Calculated properties

According to PBEsol ΔSCF on r2SCAN+rVV10 geometries, an O atom (in Cl2HOSi; bonded to H and Si; accepting an H bond from O, donating an H bond to O) of the adsorbed product of the step O-SiCl3* + H2O → O-SiCl2(OH)* + HCl (earlier: SiCl4 binds at O-H and loses Cl as HCl) on α-cristobalite SiO₂(101) surface with 4.9 single silanol groups per nm² (coverage 0.61 × 10¹⁴ cm⁻²) (remark: its lab check passed, but had no case like this; the product may have lower forms) has an O 1s core-level binding energy (CLBE, from the surface's pre-adsorption vacuum level, aligned to one measured peak) of 538.50 eV and an O 1s binding energy shift relative to the substrate peak of 0.56 eV.